{"compound": "Pt3AgCu2Al2", "space_group": "Pmmm", "method": "EAM (force field)", "remark": "doubtful: it relaxed to a cell whose proportions differ from the given one's by over 8%", "softest optical mode frequency at q = 0 (negative if unstable) [cm-1]": 77.71}
{"compound": "Mn4RhPt", "space_group": "F-43m", "method": "PET-OMat-S (machine-learned potential)", "remark": "not the ground state", "softest optical mode frequency at q = 0 (negative if unstable) [cm-1]": 113.4}
{"compound": "TiV2C2", "space_group": "R-3m", "method": "PET-OMAD-S (machine-learned potential)", "softest optical mode frequency at q = 0 (negative if unstable) [cm-1]": 160.6}
{"compound": "BaSrScHfO6", "space_group": "F-43m", "method": "PBEsol", "softest optical mode frequency at q = 0 (negative if unstable) [cm-1]": -105.8}
{"compound": "AgCd2InSe4", "space_group": "I-42m", "method": "r²SCAN", "softest optical mode frequency at q = 0 (negative if unstable) [cm-1]": 30.74}
{"compound": "CsSrBi", "space_group": "P4/nmm", "method": "LDA", "softest optical mode frequency at q = 0 (negative if unstable) [cm-1]": 32.94}
{"compound": "Al5P2As3", "space_group": "I-4m2", "method": "GFN1-xTB (tight binding)", "softest optical mode frequency at q = 0 (negative if unstable) [cm-1]": 53.68}
{"compound": "KIrSe2", "space_group": "R-3m", "method": "optB88-vdW", "softest optical mode frequency at q = 0 (negative if unstable) [cm-1]": 108.4}
{"compound": "C10HgMn2O10", "space_group": "P-1", "method": "rVV10", "softest optical mode frequency at q = 0 (negative if unstable) [cm-1]": 45.92}
{"compound": "ordered LaZn1.5Hg2.5", "space_group": "C2", "method": "MACE-MPA-0 (machine-learned potential)", "softest optical mode frequency at q = 0 (negative if unstable) [cm-1]": -26.95}
{"compound": "Ni12AlP3", "space_group": "P4/mmm", "method": "SevenNet-0 (machine-learned potential)", "softest optical mode frequency at q = 0 (negative if unstable) [cm-1]": -80.26}
{"compound": "Y2ZnHfO6", "space_group": "C2/m", "method": "SevenNet-l3i5+D3(BJ) (machine-learned potential)", "softest optical mode frequency at q = 0 (negative if unstable) [cm-1]": -107.5}
{"compound": "RbNaIrF6", "space_group": "P312", "method": "HSE06", "softest optical mode frequency at q = 0 (negative if unstable) [cm-1]": -96.37}
{"compound": "In4SnSe4", "space_group": "Pa-3", "method": "PBEsol", "softest optical mode frequency at q = 0 (negative if unstable) [cm-1]": 33.29}
{"compound": "Co12Ag3Pd", "space_group": "P-6m2", "method": "EAM (force field)", "softest optical mode frequency at q = 0 (negative if unstable) [cm-1]": 72.44}
{"compound": "BaMgTe2", "space_group": "P4/mmm", "method": "PBEsol", "softest optical mode frequency at q = 0 (negative if unstable) [cm-1]": -99.62}
{"compound": "Hf4CdGaN2", "space_group": "P-6m2", "method": "PET-OMat-S (machine-learned potential)", "softest optical mode frequency at q = 0 (negative if unstable) [cm-1]": 45.56}
{"compound": "W2Mo5Co", "space_group": "Pmmm", "method": "PET-OMat-S (machine-learned potential)", "softest optical mode frequency at q = 0 (negative if unstable) [cm-1]": 83.04}
{"compound": "Cr4AgZnTe8", "space_group": "F-43m", "method": "PET-OMat-S (machine-learned potential)", "softest optical mode frequency at q = 0 (negative if unstable) [cm-1]": 62.04}
{"compound": "C3F6", "space_group": "P-1", "system": "at p = 1 GPa", "method": "rVV10", "softest optical mode frequency at q = 0 (negative if unstable) [cm-1]": 45.70}
{"compound": "Cr3Rh13", "space_group": "Amm2", "method": "PET-OMat-S (machine-learned potential)", "softest optical mode frequency at q = 0 (negative if unstable) [cm-1]": 97.47}
{"compound": "Sc3RuIr2Al3", "space_group": "P-62m", "method": "PET-OMAD-S (machine-learned potential)", "softest optical mode frequency at q = 0 (negative if unstable) [cm-1]": 89.93}
{"compound": "NbAg2", "space_group": "Immm", "method": "MACE-MPA-0 (machine-learned potential)", "softest optical mode frequency at q = 0 (negative if unstable) [cm-1]": 87.22}
{"compound": "C6H16Al2Cl4N2", "space_group": "P-1", "system": "at p = 1 GPa", "method": "rVV10", "softest optical mode frequency at q = 0 (negative if unstable) [cm-1]": 55.94}
{"compound": "PtCo2CuAl4", "space_group": "R-3m", "method": "EAM (force field)", "softest optical mode frequency at q = 0 (negative if unstable) [cm-1]": 59.36}
{"compound": "AgCu2", "space_group": "Cmcm", "method": "MACE-MPA-0 (machine-learned potential)", "softest optical mode frequency at q = 0 (negative if unstable) [cm-1]": 73.96}
{"compound": "C18H10Te4", "space_group": "P-1", "system": "at p = 3 GPa", "method": "rVV10", "softest optical mode frequency at q = 0 (negative if unstable) [cm-1]": 40.38}
{"compound": "HfTaV2Ge2", "space_group": "P4mm", "method": "HSE06", "softest optical mode frequency at q = 0 (negative if unstable) [cm-1]": 90.22}
{"compound": "C24F16N2", "space_group": "P2_1/c", "method": "SevenNet-l3i5+D3(BJ) (machine-learned potential)", "softest optical mode frequency at q = 0 (negative if unstable) [cm-1]": 17.47}
{"compound": "Ti3Pt12Cu", "space_group": "P4/mmm", "method": "SevenNet-0 (machine-learned potential)", "softest optical mode frequency at q = 0 (negative if unstable) [cm-1]": 35.03}
{"compound": "FeCoCd", "space_group": "P6_3/mmc", "method": "PET-OMat-S (machine-learned potential)", "softest optical mode frequency at q = 0 (negative if unstable) [cm-1]": -90.91}
{"compound": "ordered Ga0.2Al0.8As0.8Sb0.2", "space_group": "I-4m2", "method": "GFN1-xTB (tight binding)", "softest optical mode frequency at q = 0 (negative if unstable) [cm-1]": -29.75}